formula; space group; system; functional; remark; result
MgZnO2; R-3m; neutral Mg vacancy, under +2.4% of biaxial strain in the (0001) plane ({111} on the underlying cubic axes), 28-atom cell, from the pure elements; PBE+D3(BJ); doubtful: it includes the strain energy of another functional's geometry; defect formation enthalpy ΔH_f 7.54 eV
CdCl2-type MnCl2; -; sheet, 1 ML; DFT (LDA); not the ground state; E_vac − E_CBM 5.07 eV
orthorhombic WGe2SiO8; Immm; nitrogen incorporated on the oxygen sublattice (next to 2 Ge and 1 W), with 12.5% nitrogen; DFT-PBE; doubtful; electronic density of states near the Fermi level (within about 0.4 eV) 0.207 states/eV per atom
monoclinic Cu2InAlO4; P2/m; neutral copper-site vacancy (site 2 of 2), 32-atom simulation cell, with respect to the elemental phases; PET-OMAD-S (machine-learned potential); -; defect formation enthalpy ΔH_f 1.14 eV
trigonal WMoN2; P3m1; -; DFT-PBEsol; -; V/N 11.5 Å³/atom
orthorhombic Zr3Ta3Mo2Si4; Amm2; tungsten incorporated on the molybdenum sublattice (next to 1 Mo, 4 Si, 6 Ta and 4 Zr), 1 out of 4; DFT-PBEsol; -; substitution energy 0.20 eV
orthorhombic IrPtGe2(010) surface; Pmc21; 6.3-Å-thick slab; DFT-PBE; -; theoretical energy band gap 0.00 eV
trigonal Hf2ZrC3(10-10) surface; P-3m1; 5.7-Å-thick slab; DFT-PBEsol; -; specific surface energy 4.14 J/m2
trigonal SnWS2TeSe; P3m1; neutral tellurium antisite on the selenium site, 24 atoms per supercell; vdW-DF-cx; -; electronic density of states near the Fermi level (within about 0.4 eV) 0.311 states/eV per atom
tetragonal RuPt4; I4/mmm; neutral platinum-site vacancy (next to 8 Pt and 4 Ru), 25 atoms per supercell; PW91; -; electronic density of states near the Fermi level (within about 0.4 eV) 1.268 states/eV per atom
SnGeO4; I41md; -; SevenNet-l3i5 (machine-learned potential); -; ΔH_f -1.58 eV atom⁻¹
rhombohedral PbBi2Se4; R-3m; sheet, N = 2 layers; rVV10; -; valence band maximum below the vacuum level 5.68 eV
GeSiN2O; P21; neutral Li interstitial, 30-atom cell; DFT-PBEsol; -; largest atomic shift in the host crystal 0.289 angstrom
tetragonal LaRuSi; P4/nmm; arsenic incorporated on the silicon sublattice, 1 out of 8; DFT-PBEsol; -; electronic density of states near the Fermi level (within about 0.4 eV) 0.660 states/eV per atom
orthorhombic MnCoF4; Cmm2; -; HSEsol; -; "theoretical occupied-unoccupied gap 4.713 eV; maximum local spin moment 4.638 μ_B"
monoclinic Y6ScGaN8; C2/m; -; DFT-PBEsol; -; ΔH_f -1.59 eV atom⁻¹
orthorhombic GaAl2AsP2; Imm2; -; DFT-PBE; -; V/N 21.7 Å³/atom
cubic PdSe2; Pa-3; neutral selenium-site vacancy, 24-atom host supercell, Pd-rich regime; PET-OMAD-S (machine-learned potential); -; defect formation enthalpy ΔH_f 0.66 eV
cubic Ta12GaGe3; Fm-3; -; MACE-MPA-0 (machine-learned potential); -; V/N 16.6 Å³/atom
Sb2SSeI2; P21/m; Pb substituting for Sb (5-fold site), 12.5% Pb; PBE+D3; -; "theoretical largest energy gap near the Fermi level 1.234 eV; theoretical occupied-unoccupied gap 0.000 eV"
orthorhombic TiSi; Cmmm; -; WC; -; electronic density of states near the Fermi level (within about 0.4 eV) 0.606 states/eV per atom
WP2; C2/m; (100) surface, 14.9 Å film; DFT (r2SCAN); -; work function 4.72 eV
Pt2Mo-type VNi2(100) surface; -; 6.3-Å-thick slab; DFT-PBE; -; electronic density of states near the Fermi level (within about 0.2 eV) 1.235 states/eV per atom
monoclinic Rh3Te4(001) surface; C2/m; 11.8-Å-thick slab; AM05; -; work function 4.68 eV